DFT results

With PET-OMat-S (machine-learned potential), we obtain for Pt2Ni2SiGe3 (Pm) (-1.5% biaxial strain in the (001) plane) an energy relative to the unstrained cell of 4.354 meV/atom and a mean in-plane stress, positive in tension of -3.172 GPa.
With EAM (force field), we obtain for L11 NiCu (R-3m) (-1% biaxial strain in the (0001) plane) an energy relative to the unstrained cell of 2.495 meV/atom and a mean in-plane stress, positive in tension of -3.624 GPa.
With PBE, we obtain for trigonal AlB5N6 (P3m1) (+2% axial strain along [1-100] at fixed cross-section) an energy relative to the unstrained cell of 5.499 meV/atom and a uniaxial stress, positive in tension of 13.29 GPa.
Calculations on HgZnS2 (P3m1) (-1.2% biaxial strain in the (0001) plane) with LDA yield an energy relative to the unstrained cell of 2.025 meV/atom and a mean in-plane stress, positive in tension of -1.246 GPa.
With CHGNet 0.3.0 (machine-learned potential), we obtain for monoclinic GeSi2O6 (C2) ((001) plane strained biaxially by -1.5%) an energy relative to the unstrained cell of 1.208 meV/atom and a mean in-plane stress, positive in tension of -0.957 GPa.
Calculations on orthorhombic trinickel carbide (Pnma) (+3.6% axial strain along [001] at fixed cross-section) with PET-MAD-S 1.6 (machine-learned potential) yield an energy relative to the unstrained cell of 11.39 meV/atom and a uniaxial stress, positive in tension of 10.79 GPa.
Calculations on tetragonal ordered Sn0.5Ge0.5 (I-4m2) (ε_[110] = +3.6%, uniaxial) with GFN1-xTB (tight binding) yield an energy relative to the unstrained cell of 8.059 meV/atom and a uniaxial stress, positive in tension of 3.562 GPa.
With MACE-MPA-0 (machine-learned potential), we obtain for tetragonal SnZrSr2O6 (I4/m) (ε_[001] = +0.8%, uniaxial) an energy relative to the unstrained cell of 0.692 meV/atom and a uniaxial stress, positive in tension of 1.950 GPa.
Calculations on CdI2-type hafnium(IV) sulfide (ε_[1-100] = -1%, uniaxial) with MACE-MPA-0+D3(BJ) (machine-learned potential) yield an energy relative to the unstrained cell of 0.980 meV/atom and a uniaxial stress, positive in tension of -1.456 GPa.
With PBE, we obtain for α-cristobalite SiO2 (P41212) (-0.5% uniaxial strain along [001]) an energy relative to the unstrained cell of 0.153 meV/atom and a uniaxial stress, positive in tension of -0.228 GPa.
With PBEsol, we obtain for orthorhombic Sc5YN6 (Pmmm) (ε_biax = +1.6% in the (001) plane, all other strains zero) an energy relative to the unstrained cell of 8.723 meV/atom and a mean in-plane stress, positive in tension of 7.486 GPa.
Calculations on trigonal CdPbI4 (P3m1) ((0001) plane strained biaxially by +1.2%) with PET-OMAD-S+D3(BJ) (machine-learned potential) yield an energy relative to the unstrained cell of 1.097 meV/atom and a mean in-plane stress, positive in tension of 0.410 GPa.
Calculations on tetragonal CSi5 (I-4m2) (+1.5% shear deformation between [100] and [001]) with MEAM (force field) yield an energy relative to the unstrained cell of 0.965 meV/atom and a shear stress of 1.230 GPa.
Calculations on trigonal ordered Si0.5Ge0.5 (P3m1) (+1.5% axial strain along [0001] at fixed cross-section) with GFN1-xTB (tight binding) yield an energy relative to the unstrained cell of 2.390 meV/atom and a uniaxial stress, positive in tension of 2.155 GPa.
With PBE, we obtain for rhombohedral ordered ScIn0.5Ga0.5O3 (R3) (ε_biax = -2.25% in the (10-10) plane, all other strains zero) an energy relative to the unstrained cell of 15.17 meV/atom and a mean in-plane stress, positive in tension of -9.308 GPa.
With PET-OMAD-S (machine-learned potential), we obtain for monoclinic ordered Ge0.5Si0.5O2 (P2/c) ((001) plane strained biaxially by -1%) an energy relative to the unstrained cell of 2.816 meV/atom and a mean in-plane stress, positive in tension of -5.458 GPa.
Calculations on orthorhombic ordered Cd1.5Zn1.5CTe (Cmm2) ((001) plane strained biaxially by +1.2%) with PET-OMAD-S (machine-learned potential) yield an energy relative to the unstrained cell of 1.929 meV/atom and a mean in-plane stress, positive in tension of 1.315 GPa.
With PBEsol, we obtain for cubic carbon (Fd-3m) ((001) plane strained biaxially by +3.6%) (remark: doubtful) an energy relative to the unstrained cell of 45.50 meV/atom.
Calculations on tetragonal InSc2YN4 (I-4m2) (ε_[110] = +1.6%, uniaxial) with PET-OMat-S (machine-learned potential) yield an energy relative to the unstrained cell of 2.760 meV/atom and a uniaxial stress, positive in tension of 4.302 GPa.
With PBE, we obtain for an atomically thin sheet of BiSbI6 (+1% uniaxial strain along the shortest lattice vector) an energy relative to the unstrained cell of 0.172 meV/atom and a uniaxial stress, positive in tension of 0.097 N/m.
Calculations on GeBi4Te7 (P-3m1) (+2.25% shear strain between [11-20] and [1-100]) with GFN1-xTB (tight binding) yield an energy relative to the unstrained cell of 1.265 meV/atom and a shear stress of 0.622 GPa.
Calculations on Cu2O (Pn-3m) (+1.5% biaxial strain in the (001) plane) with BLYP yield an energy relative to the unstrained cell of 1.188 meV/atom and a mean in-plane stress, positive in tension of 0.898 GPa.
Calculations on TiGeO4 (Cmmm) (-0.5% biaxial strain in the (010) plane) with rigid-ion Morse (force field) yield an energy relative to the unstrained cell of 0.955 meV/atom and a mean in-plane stress, positive in tension of -3.112 GPa.
Calculations on monoclinic ordered Ta0.5Nb0.5AsSb0.25P0.75 (Cm) ((010) plane strained biaxially by -1%) with SevenNet-l3i5 (machine-learned potential) yield an energy relative to the unstrained cell of 2.672 meV/atom and a mean in-plane stress, positive in tension of -2.389 GPa.
With PET-OMAD-S (machine-learned potential), we obtain for trigonal GaInScN3 (P3m1) ((10-10) plane strained biaxially by -0.8%) an energy relative to the unstrained cell of 1.569 meV/atom and a mean in-plane stress, positive in tension of -2.878 GPa.
With PET-OMAD-S (machine-learned potential), we obtain for orthorhombic InB2N3 (Cmc2_1) ((100) plane strained biaxially by -1.5%) an energy relative to the unstrained cell of 8.485 meV/atom and a mean in-plane stress, positive in tension of -11.18 GPa.
Calculations on h-boron nitride (P6_3/mmc) ((0001) plane strained biaxially by +3%) with GFN1-xTB (tight binding) yield an energy relative to the unstrained cell of 51.16 meV/atom and a mean in-plane stress, positive in tension of 27.89 GPa.
With PET-MAD-S 1.6 (machine-learned potential), we obtain for orthorhombic Ti2Ba3O7 (Fmm2) ((001) plane strained biaxially by +2%) an energy relative to the unstrained cell of 8.627 meV/atom and a mean in-plane stress, positive in tension of 4.551 GPa.
Calculations on tetragonal NiCo3Si8 (I4/mmm) (ε_[110] = +0.75%, uniaxial) with GFN1-xTB (tight binding) yield an energy relative to the unstrained cell of 0.256 meV/atom and a uniaxial stress, positive in tension of 0.804 GPa.
With MACE-MPA-0 (machine-learned potential), we obtain for monoclinic Ir5Ru (C2/m) (-3.6% axial strain along [001] at fixed cross-section) an energy relative to the unstrained cell of 50.22 meV/atom and a uniaxial stress, positive in tension of -33.06 GPa.
With PBEsol, we obtain for rhombohedral Zn3Be2S3Se2 (R3m) ((0001) plane strained biaxially by -2.25%) an energy relative to the unstrained cell of 10.06 meV/atom and a mean in-plane stress, positive in tension of -3.870 GPa.
With PBEsol, we obtain for ReO3-type tungstia (ε_[001] = -4.5%, uniaxial) an energy relative to the unstrained cell of 66.63 meV/atom and a uniaxial stress, positive in tension of -36.43 GPa.